At the HSE06 on r2SCAN geometries level, an O atom (bonded to 1 In, 1 Ga and 1 Zn at 1.83 to 2.09 Å) in InGaZnO4 (amorphous, low density, 4.75 g/cm³) (quenched sample no. 2, free of defects) (remark: such values missed their lab check; a learned potential made the glass) shows a nuclear quadrupole coupling constant C_Q of ¹⁷O of 5.09 MHz.